DFT results

Y3SnC (Pm-3m) by PBEsol → DOS near E_F (about ±0.4 eV) 0.410 states/eV per atom
tetragonal Zr2Sb (#139) by SCAN → DOS near E_F (about ±0.4 eV) 0.657 states/eV per atom
monoclinic HfZr5Ga3O3 (#8) by PBEsol → DOS near E_F (about ±0.4 eV) 0.596 states/eV per atom, VRH shear modulus G 51.33 GPa, isotropic Young's modulus in the Voigt–Reuss–Hill (VRH) scheme 138.4 GPa, highest phonon frequency at q = 0 for the cell used in the calculation 460.3 cm^-1, formation energy referenced to the R3m phases of Hf2GaO and Zr2GaO -2.206 meV/atom, ν_H 0.348
orthorhombic HfMoGe (#62), (100) in-plane biaxial strain of +4.5%, no out-of-plane cell relaxation by HSE06 → DOS near E_F (about ±0.4 eV) 0.354 states/eV per atom, strain energy 82.99 meV/atom, average in-plane stress (σ_xx + σ_yy)/2 (tensile > 0) 15.65 GPa
tetragonal Sc2Pt2Ni2ZnIn (#115) by LDA → DOS near E_F (about ±0.4 eV) 0.597 states/eV per atom
monoclinic Mg6Ga3Si2Ge (#5), -2.4% (001) biaxial strain by HISS → DOS near E_F (about ±0.4 eV) 0.151 states/eV per atom, strain energy 11.08 meV/atom, average in-plane stress (σ_xx + σ_yy)/2 (tensile > 0) -3.740 GPa
TaNbW2Mo8 (P-1) by r2SCAN → DOS near E_F (about ±0.4 eV) 0.475 states/eV per atom, highest phonon frequency at q = 0 for the cell used in the calculation 279.1 cm^-1, formation energy referenced to the C2/m phases of NbWMo4 and TaWMo4 0.079 meV/atom
monoclinic Rb2KPdCl5F (#8) by r2SCAN → DOS near E_F (about ±0.4 eV) 0.289 states/eV per atom, highest phonon frequency at q = 0 for the cell used in the calculation 454.2 cm^-1, formation energy referenced to the I4/m phases of Rb2KPdF6 and Rb2KPdCl6 -5.308 meV/atom
rhombohedral LaCeTiAlO6 (#146) by PBEsol+SOC → DOS near E_F (about ±0.4 eV) 0.822 states/eV per atom, max. atomic spin moment m_s 1.026 Bohr magnetons, largest orbital moment magnitude on any atom 0.847 Bohr magnetons
monoclinic Bi2AsSe (#12) by HSE12 → DOS near E_F (about ±0.4 eV) 0.390 states/eV per atom
PdNb2S4TeSe (Cm) by r2SCAN → DOS near E_F (about ±0.4 eV) 0.163 states/eV per atom
orthorhombic In2Ge2Ga2Te3Se3 (#38) by HSE06 → DOS near E_F (about ±0.4 eV) 0.262 states/eV per atom
monoclinic PdAuO2 (#10) by r2SCAN → DOS near E_F (about ±0.4 eV) 0.274 states/eV per atom, highest phonon frequency at q = 0 for the cell used in the calculation 581.4 cm^-1
PdRu7Si4 (I-42m) by PBEsol → DOS near E_F (about ±0.4 eV) 1.104 states/eV per atom
monoclinic NbSnPt2Se8 (#10) by rMS-RPBEl → DOS near E_F (about ±0.4 eV) 0.275 states/eV per atom
monoclinic Ca2O2BrCl2 (#12) by PBEsol → DOS near E_F (about ±0.4 eV) 0.333 states/eV per atom, VRH shear modulus G 14.30 GPa, isotropic Young's modulus in the Voigt–Reuss–Hill (VRH) scheme 37.76 GPa, highest phonon frequency at q = 0 for the cell used in the calculation 1053 cm^-1, ν_H 0.320, polycrystalline longitudinal elastic wave velocity v_l 4.256 km/s
monoclinic Mg5NbO6 (#12) by PBEsol+SOC (remark: doubtful: a missing or small moment may come from starting with too little spin, or none) → DOS near E_F (about ±0.4 eV) 0.562 states/eV per atom
trigonal In4Al2N5As (#156) by rev-vdW-DF2 → DOS near E_F (about ±0.4 eV) 0.059 states/eV per atom
IrRu3 (P63/mmc) by OFR2 → DOS near E_F (about ±0.4 eV) 0.841 states/eV per atom, alloy formation energy referenced to the P63/mmc phases of ruthenium and iridium -78.16 meV/atom
orthorhombic MgTi2O4 (#63) by r2SCAN → DOS near E_F (about ±0.4 eV) 0.424 states/eV per atom, highest phonon frequency at q = 0 for the cell used in the calculation 639.0 cm^-1
orthorhombic ZrSc2Pt3Pd3In3 (#44) by r2SCAN → DOS near E_F (about ±0.4 eV) 0.486 states/eV per atom, highest phonon frequency at q = 0 for the cell used in the calculation 223.4 cm^-1
orthorhombic Sc3Zr2TiCo6 (#65) by TM → DOS near E_F (about ±0.4 eV) 0.487 states/eV per atom, spin polarization around the Fermi energy 49.98 %, max. atomic spin moment m_s 0.994 Bohr magnetons
tetragonal CaRu2GeAs (#107) by HSEsol → DOS near E_F (about ±0.4 eV) 0.334 states/eV per atom
trigonal ordered PtS0.5Se1.5 (#164) by rVV10 → DOS near E_F (about ±0.4 eV) 0.255 states/eV per atom